Relaxed structures from a DFT study of an adlayer of Al(CH3) on Rh(100)

They can include metastable forms and reference structures, such as a clean host or a free molecule. Learned potentials proposed many of the starting structures, and made any amorphous part.

A slab (Al12C12H36Rh80), relaxed in rev-vdW-DF2 with the first 48 atoms held:
140
Lattice="10.7803 0 0 0 10.7803 0 0 0 27.5" pbc="T T F"
Rh 0 0 6
Rh 2.695 0 6
Rh 5.39 0 6
Rh 8.085 0 6
Rh 0 2.695 6
Rh 2.695 2.695 6
Rh 5.39 2.695 6
Rh 8.085 2.695 6
Rh 0 5.39 6
Rh 2.695 5.39 6
Rh 5.39 5.39 6
Rh 8.085 5.39 6
Rh 0 8.085 6
Rh 2.695 8.085 6
Rh 5.39 8.085 6
Rh 8.085 8.085 6
Rh 1.347 1.347 7.906
Rh 4.043 1.347 7.906
Rh 6.738 1.347 7.906
Rh 9.433 1.347 7.906
Rh 1.347 4.043 7.906
Rh 4.043 4.043 7.906
Rh 6.738 4.043 7.906
Rh 9.433 4.043 7.906
Rh 1.347 6.738 7.906
Rh 4.043 6.738 7.906
Rh 6.738 6.738 7.906
Rh 9.433 6.738 7.906
Rh 1.347 9.433 7.906
Rh 4.043 9.433 7.906
Rh 6.738 9.433 7.906
Rh 9.433 9.433 7.906
Rh 0 0 9.811
Rh 2.695 0 9.811
Rh 5.39 0 9.811
Rh 8.085 0 9.811
Rh 0 2.695 9.811
Rh 2.695 2.695 9.811
Rh 5.39 2.695 9.811
Rh 8.085 2.695 9.811
Rh 0 5.39 9.811
Rh 2.695 5.39 9.811
Rh 5.39 5.39 9.811
Rh 8.085 5.39 9.811
Rh 0 8.085 9.811
Rh 2.695 8.085 9.811
Rh 5.39 8.085 9.811
Rh 8.085 8.085 9.811
Rh 1.357 1.328 11.735
Rh 4.028 1.339 11.747
Rh 6.733 1.357 11.737
Rh 9.45 1.37 11.702
Rh 1.343 4.033 11.737
Rh 4.059 4.021 11.702
Rh 6.747 4.062 11.735
Rh 9.418 4.051 11.747
Rh 4.046 6.747 11.737
Rh 6.752 6.729 11.747
Rh 9.423 6.718 11.735
Rh 1.33 6.76 11.702
Rh 1.361 9.441 11.747
Rh 6.72 9.411 11.702
Rh 9.436 9.423 11.737
Rh 4.033 9.453 11.735
Rh 8.085 0 13.5
Rh 2.695 5.39 13.5
Rh 10.757 0.021 13.622
Rh 0.009 2.685 13.615
Rh 2.713 2.707 13.633
Rh 5.399 2.705 13.615
Rh 8.103 2.683 13.633
Rh 0.022 5.411 13.623
Rh 5.367 5.369 13.622
Rh 2.675 8.073 13.634
Rh 5.38 8.095 13.615
Rh 8.066 8.097 13.634
Rh 10.77 8.075 13.615
Rh 5.412 10.759 13.623
Rh 2.694 0 13.806
Rh 8.084 5.39 13.806
Al 9.226 1.164 15.31
Al 4.285 1.344 15.34
Al 9.675 4.046 15.34
Al 3.836 4.226 15.31
Al 1.552 6.554 15.31
Al 6.493 6.734 15.34
Al 1.103 9.436 15.34
Al 6.942 9.616 15.31
Al 1.369 1.546 15.37
Al 6.759 3.844 15.37
Al 9.409 6.936 15.37
Al 4.019 9.234 15.37
C 4.856 1.301 17.227
C 10.246 4.089 17.227
C 5.912 6.691 17.224
C 0.522 9.479 17.224
H 5.471 0.411 17.35
H 7.771 1.236 17.334
C 8.862 1.253 17.253
C 3.472 4.136 17.253
H 2.38 4.154 17.334
H 5.295 5.802 17.343
C 1.907 6.643 17.256
H 2.998 6.626 17.343
C 7.297 9.527 17.256
H 8.388 9.543 17.343
H 10.685 10.367 17.343
C 1.482 1.504 17.359
H 5.495 2.16 17.426
H 0.104 3.229 17.426
C 6.872 3.885 17.359
H 0.081 4.979 17.35
C 9.287 6.895 17.358
H 5.273 7.551 17.418
H 10.664 8.618 17.418
C 3.896 9.275 17.358
H 2.106 0.661 17.666
H 9.219 2.178 17.702
H 3.829 3.212 17.702
H 7.496 4.729 17.666
H 8.662 6.051 17.662
H 1.546 7.566 17.704
H 6.936 8.604 17.704
H 3.272 10.119 17.662
H 0.511 1.371 17.845
H 1.938 2.41 17.761
H 7.329 2.98 17.761
H 5.901 4.019 17.845
H 10.255 6.762 17.849
H 8.827 7.8 17.757
H 3.437 8.37 17.757
H 4.865 9.407 17.85
H 9.24 0.422 17.853
H 3.849 4.967 17.853
H 1.528 5.81 17.852
H 6.918 10.359 17.852
H 4.065 1.267 17.983
H 9.455 4.122 17.983
H 6.698 6.657 17.985
H 1.309 9.513 17.985

A slab (Al12C12H36Rh80), relaxed in rev-vdW-DF2 with the first 48 atoms held:
140
Lattice="10.7803 0 0 0 10.7803 0 0 0 27.5" pbc="T T F"
Rh 0 0 6
Rh 2.695 0 6
Rh 5.39 0 6
Rh 8.085 0 6
Rh 0 2.695 6
Rh 2.695 2.695 6
Rh 5.39 2.695 6
Rh 8.085 2.695 6
Rh 0 5.39 6
Rh 2.695 5.39 6
Rh 5.39 5.39 6
Rh 8.085 5.39 6
Rh 0 8.085 6
Rh 2.695 8.085 6
Rh 5.39 8.085 6
Rh 8.085 8.085 6
Rh 1.347 1.347 7.906
Rh 4.043 1.347 7.906
Rh 6.738 1.347 7.906
Rh 9.433 1.347 7.906
Rh 1.347 4.043 7.906
Rh 4.043 4.043 7.906
Rh 6.738 4.043 7.906
Rh 9.433 4.043 7.906
Rh 1.347 6.738 7.906
Rh 4.043 6.738 7.906
Rh 6.738 6.738 7.906
Rh 9.433 6.738 7.906
Rh 1.347 9.433 7.906
Rh 4.043 9.433 7.906
Rh 6.738 9.433 7.906
Rh 9.433 9.433 7.906
Rh 0 0 9.811
Rh 2.695 0 9.811
Rh 5.39 0 9.811
Rh 8.085 0 9.811
Rh 0 2.695 9.811
Rh 2.695 2.695 9.811
Rh 5.39 2.695 9.811
Rh 8.085 2.695 9.811
Rh 0 5.39 9.811
Rh 2.695 5.39 9.811
Rh 5.39 5.39 9.811
Rh 8.085 5.39 9.811
Rh 0 8.085 9.811
Rh 2.695 8.085 9.811
Rh 5.39 8.085 9.811
Rh 8.085 8.085 9.811
Rh 1.352 4.038 11.722
Rh 4.073 4.027 11.718
Rh 9.403 4.032 11.714
Rh 4.043 6.734 11.727
Rh 6.739 6.707 11.681
Rh 9.434 6.742 11.727
Rh 1.349 6.768 11.681
Rh 4.013 9.444 11.714
Rh 6.742 9.437 11.722
Rh 9.463 9.449 11.718
Rh 1.345 1.337 11.762
Rh 4.043 1.345 11.751
Rh 6.735 1.358 11.762
Rh 9.433 1.35 11.751
Rh 6.733 4.034 11.767
Rh 1.343 9.442 11.767
Rh 0.019 5.412 13.504
Rh 2.684 5.402 13.517
Rh 5.409 8.063 13.504
Rh 8.074 8.073 13.517
Rh 2.71 2.734 13.611
Rh 10.763 2.752 13.61
Rh 8.085 5.41 13.634
Rh 2.695 8.066 13.635
Rh 5.373 10.724 13.611
Rh 8.1 10.742 13.612
Rh 5.389 5.404 13.655
Rh 10.779 8.072 13.655
Rh 2.706 0.003 13.762
Rh 10.76 0.024 13.784
Rh 5.37 2.672 13.784
Rh 8.096 2.693 13.762
Al 6.734 1.064 15.321
Al 1.344 1.632 15.321
Al 3.861 4.292 15.335
Al 9.611 4.347 15.323
Al 1.361 6.559 15.282
Al 6.751 6.917 15.282
Al 4.221 9.129 15.324
Al 9.25 9.184 15.336
Al 4.038 1.305 15.406
Al 9.428 1.391 15.406
Al 6.735 4.029 15.374
Al 1.345 9.447 15.374
H 0.709 3.361 17.019
H 6.098 10.121 17.024
C 6.787 0.187 17.093
C 1.398 2.514 17.091
H 9.702 6.063 17.126
H 4.312 7.416 17.129
H 2.39 2.935 17.232
C 9.585 4.976 17.203
C 4.195 8.503 17.205
H 7.779 10.546 17.236
C 6.733 3.617 17.317
C 3.874 4.583 17.295
C 1.411 6.538 17.258
C 6.802 6.942 17.258
C 9.263 8.898 17.297
C 1.343 9.863 17.316
C 4.038 1.081 17.402
C 9.43 1.617 17.402
H 5.95 2.882 17.513
H 4.493 5.46 17.517
H 9.88 8.019 17.52
H 0.561 10.599 17.511
H 7.675 3.157 17.611
H 1.253 5.518 17.615
H 7.767 6.592 17.632
H 2.375 6.89 17.632
H 6.644 7.963 17.611
H 2.286 10.321 17.61
H 4.376 0.082 17.681
H 9.768 2.618 17.679
H 2.875 4.793 17.671
H 8.63 4.781 17.69
H 6.017 6.328 17.706
H 0.625 7.153 17.703
H 3.241 8.699 17.692
H 8.264 8.692 17.674
H 3.052 1.223 17.838
H 8.444 1.477 17.838
H 10.097 0.912 17.907
H 4.705 1.788 17.906
H 4.269 3.744 17.872
H 10.37 4.602 17.868
H 4.981 8.877 17.868
H 9.662 9.736 17.871
H 6.536 0.781 17.978
H 1.146 1.923 17.977
H 6.551 4.475 17.971
H 1.159 9.006 17.972

A slab (Al12C12H36Rh80), relaxed in rev-vdW-DF2 with the first 48 atoms held:
140
Lattice="10.7803 0 0 0 10.7803 0 0 0 27.5" pbc="T T F"
Rh 0 0 6
Rh 2.695 0 6
Rh 5.39 0 6
Rh 8.085 0 6
Rh 0 2.695 6
Rh 2.695 2.695 6
Rh 5.39 2.695 6
Rh 8.085 2.695 6
Rh 0 5.39 6
Rh 2.695 5.39 6
Rh 5.39 5.39 6
Rh 8.085 5.39 6
Rh 0 8.085 6
Rh 2.695 8.085 6
Rh 5.39 8.085 6
Rh 8.085 8.085 6
Rh 1.347 1.347 7.906
Rh 4.043 1.347 7.906
Rh 6.738 1.347 7.906
Rh 9.433 1.347 7.906
Rh 1.347 4.043 7.906
Rh 4.043 4.043 7.906
Rh 6.738 4.043 7.906
Rh 9.433 4.043 7.906
Rh 1.347 6.738 7.906
Rh 4.043 6.738 7.906
Rh 6.738 6.738 7.906
Rh 9.433 6.738 7.906
Rh 1.347 9.433 7.906
Rh 4.043 9.433 7.906
Rh 6.738 9.433 7.906
Rh 9.433 9.433 7.906
Rh 0 0 9.811
Rh 2.695 0 9.811
Rh 5.39 0 9.811
Rh 8.085 0 9.811
Rh 0 2.695 9.811
Rh 2.695 2.695 9.811
Rh 5.39 2.695 9.811
Rh 8.085 2.695 9.811
Rh 0 5.39 9.811
Rh 2.695 5.39 9.811
Rh 5.39 5.39 9.811
Rh 8.085 5.39 9.811
Rh 0 8.085 9.811
Rh 2.695 8.085 9.811
Rh 5.39 8.085 9.811
Rh 8.085 8.085 9.811
Rh 1.347 4.038 11.718
Rh 4.073 4.029 11.715
Rh 9.403 4.029 11.715
Rh 4.045 6.739 11.729
Rh 6.738 6.711 11.682
Rh 9.43 6.739 11.728
Rh 1.347 6.771 11.68
Rh 4.013 9.444 11.718
Rh 6.738 9.435 11.726
Rh 9.463 9.444 11.718
Rh 1.347 1.338 11.762
Rh 4.04 1.346 11.751
Rh 9.435 1.346 11.751
Rh 6.738 1.358 11.759
Rh 6.738 4.035 11.762
Rh 1.347 9.442 11.771
Rh 0.016 5.408 13.504
Rh 2.679 5.408 13.504
Rh 5.405 8.067 13.523
Rh 8.07 8.067 13.522
Rh 2.711 2.745 13.612
Rh 10.764 2.745 13.612
Rh 5.393 5.404 13.642
Rh 8.082 5.404 13.642
Rh 2.696 8.067 13.649
Rh 10.779 8.067 13.649
Rh 5.374 10.735 13.607
Rh 8.101 10.736 13.607
Rh 2.71 0.013 13.779
Rh 10.765 0.013 13.78
Rh 5.377 2.682 13.762
Rh 8.098 2.682 13.762
Al 6.737 1.045 15.325
Al 1.348 1.621 15.32
Al 3.862 4.331 15.322
Al 9.614 4.331 15.322
Al 1.348 6.552 15.282
Al 6.739 6.907 15.29
Al 4.218 9.173 15.331
Al 9.257 9.174 15.331
Al 4.044 1.363 15.401
Al 9.431 1.364 15.402
Al 6.738 4.005 15.379
Al 1.347 9.439 15.377
C 6.739 0.124 17.078
C 1.348 2.493 17.093
H 0.475 3.144 17.119
H 2.221 3.143 17.119
H 5.869 10.246 17.105
H 7.616 10.258 17.109
C 3.922 4.891 17.222
C 9.555 4.892 17.221
H 3.95 5.988 17.18
H 9.53 5.988 17.179
C 6.737 3.496 17.307
C 1.348 6.434 17.256
C 6.742 6.841 17.27
C 4.185 8.845 17.284
C 9.288 8.85 17.284
C 1.346 9.758 17.335
C 4.018 1.468 17.405
C 9.454 1.474 17.406
H 5.86 2.887 17.534
H 7.615 2.887 17.534
H 1.347 5.376 17.532
H 10.094 8.144 17.499
H 3.355 8.168 17.501
H 5.097 8.355 17.615
H 8.36 8.394 17.623
H 2.234 10.323 17.614
H 0.477 10.356 17.605
H 3.958 2.508 17.741
H 9.516 2.514 17.739
H 4.819 4.553 17.738
H 8.656 4.557 17.737
H 5.857 6.325 17.653
H 7.633 6.337 17.651
H 0.466 6.889 17.711
H 2.233 6.887 17.709
H 6.736 7.853 17.685
H 3.133 0.972 17.806
H 10.338 0.978 17.812
H 3.066 4.608 17.839
H 10.409 4.606 17.839
H 4.885 1.017 17.88
H 8.586 1.026 17.883
H 1.326 8.853 17.948
H 4.048 9.739 17.898
H 9.46 9.741 17.894
H 6.733 0.75 17.977
H 1.348 1.874 17.995
H 6.738 4.353 17.992

A slab (Al12C12H36Rh80), relaxed in rev-vdW-DF2 with the first 48 atoms held:
140
Lattice="10.7803 0 0 0 10.7803 0 0 0 27.5" pbc="T T F"
Rh 0 0 6
Rh 2.695 0 6
Rh 5.39 0 6
Rh 8.085 0 6
Rh 0 2.695 6
Rh 2.695 2.695 6
Rh 5.39 2.695 6
Rh 8.085 2.695 6
Rh 0 5.39 6
Rh 2.695 5.39 6
Rh 5.39 5.39 6
Rh 8.085 5.39 6
Rh 0 8.085 6
Rh 2.695 8.085 6
Rh 5.39 8.085 6
Rh 8.085 8.085 6
Rh 1.347 1.347 7.906
Rh 4.043 1.347 7.906
Rh 6.738 1.347 7.906
Rh 9.433 1.347 7.906
Rh 1.347 4.043 7.906
Rh 4.043 4.043 7.906
Rh 6.738 4.043 7.906
Rh 9.433 4.043 7.906
Rh 1.347 6.738 7.906
Rh 4.043 6.738 7.906
Rh 6.738 6.738 7.906
Rh 9.433 6.738 7.906
Rh 1.347 9.433 7.906
Rh 4.043 9.433 7.906
Rh 6.738 9.433 7.906
Rh 9.433 9.433 7.906
Rh 0 0 9.811
Rh 2.695 0 9.811
Rh 5.39 0 9.811
Rh 8.085 0 9.811
Rh 0 2.695 9.811
Rh 2.695 2.695 9.811
Rh 5.39 2.695 9.811
Rh 8.085 2.695 9.811
Rh 0 5.39 9.811
Rh 2.695 5.39 9.811
Rh 5.39 5.39 9.811
Rh 8.085 5.39 9.811
Rh 0 8.085 9.811
Rh 2.695 8.085 9.811
Rh 5.39 8.085 9.811
Rh 8.085 8.085 9.811
Rh 6.728 1.347 11.728
Rh 9.458 1.347 11.669
Rh 4.036 4.017 11.723
Rh 6.729 4.057 11.704
Rh 9.44 4.051 11.736
Rh 1.328 6.737 11.741
Rh 4.032 6.737 11.744
Rh 6.751 6.737 11.732
Rh 9.426 6.737 11.699
Rh 6.729 9.418 11.704
Rh 9.44 9.424 11.736
Rh 4.036 9.457 11.723
Rh 1.358 1.347 11.769
Rh 4.028 1.347 11.762
Rh 1.361 4.036 11.756
Rh 1.361 9.439 11.756
Rh 8.103 0.014 13.506
Rh 8.103 2.68 13.506
Rh 10.751 0.017 13.633
Rh 5.43 2.717 13.632
Rh 10.751 2.677 13.633
Rh 2.692 5.385 13.634
Rh 5.384 5.373 13.588
Rh 8.074 5.393 13.636
Rh 10.751 5.409 13.635
Rh 2.692 8.089 13.634
Rh 5.384 8.102 13.588
Rh 8.074 8.082 13.636
Rh 10.751 8.065 13.635
Rh 5.43 10.757 13.631
Rh 2.726 2.71 13.785
Rh 2.726 10.763 13.785
Al 9.233 1.347 15.292
Al 7.006 3.862 15.316
Al 1.087 4.047 15.333
Al 1.553 6.737 15.334
Al 6.472 6.738 15.304
Al 1.086 9.427 15.334
Al 7.005 9.613 15.315
Al 1.384 1.346 15.374
Al 4.327 1.346 15.362
Al 4.054 4.232 15.372
Al 9.382 6.737 15.351
Al 4.053 9.241 15.372
H 4.566 6.74 16.879
C 5.642 6.731 17.099
C 5.021 1.342 17.211
H 8.623 3.943 17.203
C 0.587 4.043 17.242
C 7.526 3.956 17.224
C 0.593 9.419 17.245
C 7.52 9.519 17.223
H 8.616 9.528 17.206
H 5.645 0.456 17.325
C 1.654 1.341 17.348
C 8.99 1.345 17.257
H 5.675 2.208 17.314
C 1.706 6.729 17.309
C 9.035 6.741 17.318
H 7.91 1.344 17.435
H 10.773 3.15 17.431
C 4.079 4.169 17.363
H 10.734 4.91 17.414
H 10.77 8.533 17.426
C 4.078 9.29 17.364
H 10.752 10.294 17.431
H 7.954 6.735 17.494
H 2.235 0.467 17.641
H 2.262 5.853 17.635
H 2.236 7.617 17.646
H 2.215 2.226 17.65
H 3.451 3.361 17.744
H 5.089 3.986 17.74
H 7.234 4.88 17.718
H 5.837 5.846 17.7
H 5.847 7.599 17.721
H 7.223 8.595 17.716
H 5.092 9.45 17.742
H 9.396 0.464 17.755
H 9.395 2.227 17.756
H 7.195 3.123 17.85
H 3.745 5.104 17.814
H 9.423 5.861 17.838
H 0.741 6.712 17.822
H 9.411 7.632 17.827
H 3.726 8.358 17.806
H 3.466 10.108 17.752
H 7.188 10.353 17.847
H 0.726 1.328 17.927
H 4.292 1.359 18.028
H 1.403 4.068 17.969
H 1.413 9.424 17.967

A slab (Al13C13H39Rh80), relaxed in rev-vdW-DF2 with the first 48 atoms held:
145
Lattice="10.7803 0 0 0 10.7803 0 0 0 27.5" pbc="T T F"
Rh 0 0 6
Rh 2.695 0 6
Rh 5.39 0 6
Rh 8.085 0 6
Rh 0 2.695 6
Rh 2.695 2.695 6
Rh 5.39 2.695 6
Rh 8.085 2.695 6
Rh 0 5.39 6
Rh 2.695 5.39 6
Rh 5.39 5.39 6
Rh 8.085 5.39 6
Rh 0 8.085 6
Rh 2.695 8.085 6
Rh 5.39 8.085 6
Rh 8.085 8.085 6
Rh 1.347 1.347 7.906
Rh 4.043 1.347 7.906
Rh 6.738 1.347 7.906
Rh 9.433 1.347 7.906
Rh 1.347 4.043 7.906
Rh 4.043 4.043 7.906
Rh 6.738 4.043 7.906
Rh 9.433 4.043 7.906
Rh 1.347 6.738 7.906
Rh 4.043 6.738 7.906
Rh 6.738 6.738 7.906
Rh 9.433 6.738 7.906
Rh 1.347 9.433 7.906
Rh 4.043 9.433 7.906
Rh 6.738 9.433 7.906
Rh 9.433 9.433 7.906
Rh 0 0 9.811
Rh 2.695 0 9.811
Rh 5.39 0 9.811
Rh 8.085 0 9.811
Rh 0 2.695 9.811
Rh 2.695 2.695 9.811
Rh 5.39 2.695 9.811
Rh 8.085 2.695 9.811
Rh 0 5.39 9.811
Rh 2.695 5.39 9.811
Rh 5.39 5.39 9.811
Rh 8.085 5.39 9.811
Rh 0 8.085 9.811
Rh 2.695 8.085 9.811
Rh 5.39 8.085 9.811
Rh 8.085 8.085 9.811
Rh 1.349 1.337 11.741
Rh 4.035 1.317 11.696
Rh 6.752 1.344 11.725
Rh 9.451 1.378 11.704
Rh 1.337 4.048 11.749
Rh 4.05 4.025 11.689
Rh 6.765 4.061 11.726
Rh 1.325 6.75 11.72
Rh 9.42 6.715 11.741
Rh 4.053 6.771 11.703
Rh 1.352 9.442 11.746
Rh 4.032 9.447 11.729
Rh 6.72 9.409 11.705
Rh 9.431 9.424 11.74
Rh 9.426 4.055 11.767
Rh 6.75 6.728 11.751
Rh 8.088 0 13.513
Rh 5.399 2.676 13.513
Rh 2.736 5.438 13.509
Rh 10.754 0.02 13.631
Rh 2.769 2.665 13.586
Rh 5.347 5.355 13.559
Rh 2.672 8.089 13.635
Rh 5.364 8.085 13.647
Rh 8.051 8.105 13.643
Rh 10.75 8.097 13.637
Rh 5.409 10.765 13.614
Rh 0 2.674 13.734
Rh 8.092 2.674 13.671
Rh 10.778 5.444 13.758
Rh 2.711 10.778 13.804
Rh 8.058 5.4 13.88
Al 1.558 4.065 15.065
Al 6.577 3.873 15.243
Al 9.238 1.147 15.329
Al 4.322 1.407 15.307
Al 6.434 6.676 15.295
Al 1.506 6.759 15.335
Al 1.087 9.459 15.343
Al 6.898 9.621 15.286
Al 1.41 1.398 15.374
Al 9.513 4.044 15.386
Al 9.36 6.986 15.397
Al 4.014 9.266 15.355
H 3.519 5.394 16.034
H 3.816 3.653 16.073
C 3.667 4.533 16.698
H 7.53 2.965 16.904
H 6.415 7.782 17.009
C 4.767 1.534 17.244
C 9.138 1.193 17.319
H 5.857 1.605 17.292
C 1.694 1.711 17.347
C 10.116 4.16 17.295
C 1.672 6.57 17.332
C 3.825 9.249 17.34
C 0.623 9.555 17.274
C 7.081 9.822 17.264
H 0.29 3.622 17.407
C 6.934 3.772 17.365
H 2.858 4.404 17.427
C 5.975 6.832 17.37
C 9.106 7.095 17.381
H 10.439 9.048 17.396
H 6.735 0.049 17.502
H 10.315 5.199 17.542
H 8.146 9.785 17.497
H 2.189 2.659 17.582
H 2.723 6.67 17.624
H 3.12 10.032 17.634
H 0.487 10.587 17.586
H 9.452 0.239 17.745
H 2.35 0.927 17.742
H 8.128 1.379 17.698
H 9.785 1.96 17.736
H 7.681 4.491 17.725
Al 5.281 4.938 17.736
H 1.345 5.592 17.696
H 8.51 6.242 17.724
H 4.993 7.212 17.695
H 8.575 8.005 17.669
H 3.39 8.309 17.691
H 4.485 0.652 17.821
H 4.338 2.402 17.755
H 0.771 1.677 17.933
H 1.105 7.319 17.883
H 4.755 9.425 17.884
H 10.037 7.073 17.956
H 1.343 9.111 17.964
H 6.578 9.166 17.978
H 9.461 3.766 18.08
H 6.548 3.218 18.24
H 6.611 6.703 18.262
C 5.069 4.913 19.691
H 4.678 3.941 20.039
H 4.348 5.68 20.021
H 6.01 5.098 20.235

A slab (Al13C13H39Rh80), relaxed in rev-vdW-DF2 with the first 48 atoms held:
145
Lattice="10.7803 0 0 0 10.7803 0 0 0 27.5" pbc="T T F"
Rh 0 0 6
Rh 2.695 0 6
Rh 5.39 0 6
Rh 8.085 0 6
Rh 0 2.695 6
Rh 2.695 2.695 6
Rh 5.39 2.695 6
Rh 8.085 2.695 6
Rh 0 5.39 6
Rh 2.695 5.39 6
Rh 5.39 5.39 6
Rh 8.085 5.39 6
Rh 0 8.085 6
Rh 2.695 8.085 6
Rh 5.39 8.085 6
Rh 8.085 8.085 6
Rh 1.347 1.347 7.906
Rh 4.043 1.347 7.906
Rh 6.738 1.347 7.906
Rh 9.433 1.347 7.906
Rh 1.347 4.043 7.906
Rh 4.043 4.043 7.906
Rh 6.738 4.043 7.906
Rh 9.433 4.043 7.906
Rh 1.347 6.738 7.906
Rh 4.043 6.738 7.906
Rh 6.738 6.738 7.906
Rh 9.433 6.738 7.906
Rh 1.347 9.433 7.906
Rh 4.043 9.433 7.906
Rh 6.738 9.433 7.906
Rh 9.433 9.433 7.906
Rh 0 0 9.811
Rh 2.695 0 9.811
Rh 5.39 0 9.811
Rh 8.085 0 9.811
Rh 0 2.695 9.811
Rh 2.695 2.695 9.811
Rh 5.39 2.695 9.811
Rh 8.085 2.695 9.811
Rh 0 5.39 9.811
Rh 2.695 5.39 9.811
Rh 5.39 5.39 9.811
Rh 8.085 5.39 9.811
Rh 0 8.085 9.811
Rh 2.695 8.085 9.811
Rh 5.39 8.085 9.811
Rh 8.085 8.085 9.811
Rh 6.725 1.34 11.736
Rh 9.458 1.363 11.691
Rh 4.036 3.999 11.721
Rh 6.735 4.046 11.725
Rh 9.47 4.06 11.71
Rh 1.322 6.729 11.732
Rh 4.015 6.744 11.715
Rh 6.739 6.746 11.697
Rh 9.438 6.723 11.704
Rh 1.369 9.443 11.731
Rh 6.72 9.428 11.706
Rh 9.446 9.425 11.707
Rh 4.037 9.457 11.708
Rh 1.365 1.361 11.775
Rh 4.044 1.356 11.777
Rh 1.353 4.034 11.768
Rh 8.139 2.716 13.512
Rh 5.352 5.411 13.485
Rh 0.005 0.005 13.603
Rh 2.687 5.399 13.627
Rh 8.056 5.397 13.602
Rh 2.688 8.087 13.603
Rh 5.386 8.069 13.597
Rh 8.081 8.061 13.586
Rh 10.766 8.089 13.603
Rh 8.149 10.731 13.577
Rh 5.364 10.705 13.714
Rh 2.72 2.723 13.793
Rh 10.746 2.695 13.782
Rh 5.384 2.83 13.844
Rh 10.726 5.425 13.779
Rh 2.71 10.754 13.789
Al 6.796 1.318 14.953
Al 6.534 6.591 15.235
Al 9.434 1.146 15.339
Al 1.548 6.761 15.324
Al 1.109 9.43 15.315
Al 6.953 9.382 15.305
Al 4.102 1.291 15.43
Al 1.387 1.353 15.382
Al 1.264 4.068 15.374
Al 9.2 4.069 15.385
Al 4.056 4.397 15.411
Al 9.403 6.971 15.366
Al 4.038 9.153 15.375
H 6.831 4.065 15.688
C 6.25 3.154 15.814
H 6.966 2.511 16.399
H 5.52 3.287 16.606
H 4.877 6.497 17.062
C 5.967 6.491 17.118
C 0.646 9.523 17.226
C 7.383 9.564 17.228
C 4.746 1.25 17.343
C 9.136 1.227 17.329
C 0.813 4.105 17.315
C 8.545 4.142 17.295
H 7.853 4.978 17.344
C 1.723 6.882 17.292
H 8.475 9.599 17.258
H 5.809 0.968 17.399
C 1.753 1.363 17.355
C 3.977 4.38 17.441
C 9.165 7.021 17.35
H 10.716 8.723 17.403
C 4.157 9.056 17.358
H 0.145 10.461 17.429
H 0.237 5.007 17.516
H 2.273 0.45 17.642
H 8.089 1.395 17.616
H 2.387 2.203 17.639
H 0.187 3.247 17.554
H 7.985 3.271 17.632
H 6.263 5.585 17.65
H 8.141 6.774 17.625
H 2.372 7.707 17.565
H 2.155 5.971 17.686
H 6.251 7.344 17.731
H 4.136 8.026 17.712
H 5.088 9.497 17.72
H 7.017 10.483 17.695
H 9.415 0.297 17.827
H 9.71 2.038 17.784
H 3.338 3.573 17.799
H 0.775 7.028 17.807
H 9.348 8.003 17.784
H 3.329 9.588 17.837
H 4.218 0.517 17.949
H 4.658 2.199 17.873
H 4.95 4.249 17.929
H 3.588 5.309 17.855
H 9.807 6.304 17.868
H 7.072 8.744 17.875
H 0.848 1.423 17.967
H 1.648 4.097 18.015
H 9.313 4.318 18.049
H 1.453 9.413 17.952
